DFT results

Task: estimate the r²SCAN result for La₃In₄Ge (I4/mcm).
Answer: ρ(300 K) 160.0 uOhm cm

Q: What does r²SCAN give for PrCo₂Ge₂ (I4/mmm) (remark: without LO-TO splitting)?
A: The highest-frequency Γ mode without LO–TO splitting is 275 1/cm.